Computed values

wolframite-type MnMoO4, -2.25% biaxial strain in the (001) plane, other dimensions held / PBEsol+U / net spin moment 0.83 μ_B/atom